DFT results

Within r2SCAN, Sb on Si's site in α-quartz SiO2 in P3221 (in its lowest form at each charge) (remark: not checked against measurements) is found to have a relaxation volume in charge state 0 of 15.9 Å^3.
the reaction Ti(NH2)F4* → Ti(NH2)F3* + F* on N/Ti-terminated TiN(100) was studied in harmonic transition-state theory on optB88-vdW//rev-vdW-DF2 (remark: the same calculation in rev-vdW-DF2 missed its lab check on barriers), where its log10 of the rate constant of the forward reaction in s⁻¹ at 200 °C equals -1.3, its log10 of the rate constant of the forward reaction in s⁻¹ at 300 °C equals 1.1, its log10 of the rate constant of the forward reaction in s⁻¹ at 400 °C equals 2.9 and its log10 of the site-normalized backward rate constant in s⁻¹ at unit coverages, 300 °C equals 0.4.
Within r2SCAN molecular dynamics, one impact of a neutral 6.8 eV Xe atom on bare Pt(111) surface (incident at 30° from the normal, on a line that passes 1.76 Å from Pt at the top and 1.02 Å from Pt at the top, slab at 0 K, depths below the host's highest atom, negative above it) (remark: one trajectory, not a mean) is found to have a projectile nearest-neighbour distance after 113.7 fs of 2.38 Å, a projectile nearest-neighbour distance after 149.7 fs of 2.46 Å, a projectile nearest-neighbour distance after 215.7 fs of 3.40 Å, a projectile nearest-neighbour distance after 245.7 fs of 3.57 Å, a projectile nearest-neighbour distance after 275.7 fs of 3.82 Å and a projectile nearest-neighbour distance after 335.7 fs of 4.51 Å.
Within ωB97M-V//ωB97X-D3(BJ), the gas-phase reaction HfCpCl3 + Si(OCH3)(OSiH3)3 → Hf(CH3O)CpCl2 + SiCl(OSiH3)3 (second reactant: a molecular model of a methoxy group; surface modeled: silica) (remark: not checked against measurements) is found to have a H(products) − H(reactants) at 298 K of 30.3 kJ mol⁻¹, a Gibbs free energy of reaction at 100 °C and 1 bar of 29.1 kJ mol⁻¹, a Gibbs free energy of reaction at 200 °C and 1 bar of 29.1 kJ mol⁻¹, a Gibbs free energy of reaction at 300 °C and 1 bar of 29.2 kJ mol⁻¹ and a Gibbs free energy of reaction at 400 °C and 1 bar of 29.3 kJ mol⁻¹.
Within PBEsol, an a-Al2O3 film with TiN(001) top and bottom electrodes and 5.2 × 10¹⁴ extra O atoms/cm² (interface 2) (remark: one small model of the interface; the same calculation in HSE06 failed its lab check on electron barriers) is found to have an energy separation of the Fermi level above the oxide valence band maximum of 2.11 eV.
Within r2SCAN, a Ga atom (bonded to 4 O at 1.83 to 1.89 Å) in amorphous In-Ga-Zn oxide (In:Ga:Zn = 1:2:1) (defect-free, quenched sample 3) (remark: such values missed their lab check; a learned potential made the glass) is found to have a nuclear quadrupole coupling constant C_Q of ⁷¹Ga of 18.7 MHz and an asymmetry parameter of the nuclear quadrupole interaction of 0.50.
The reaction Zn* + Cl* + C2H6(g) → Zn(C2H5)* + HCl(g) at a top Zn atom (originally bonded to 4 Cl) on exposed (100) plane of delta-phase ZnCl2 (1.82 nm² cell) was studied in ωB97M-V//r2SCAN+rVV10 (remark: not checked against measurements), where its energy change on ligand uptake equals 2.22 eV.
An N atom (bonded to 3 Si at 1.72 to 1.77 Å; 3.2 Å into the amorphous Si2N2O from the interface) in a stack of Si2N2O on (001) silicon was studied in HSE06 ΔSCF (remark: atoms' shifts narrowly missed their lab check; one small model of the interface), where its N 1s core-level shift with respect to the mean binding energy in the a-Si2N2O interior equals 0.00 eV.